{"formula": "Bi2S3", "case": "sheet", "xc": "DFT (LDA)", "VBM depth below vacuum [eV]": 6.03}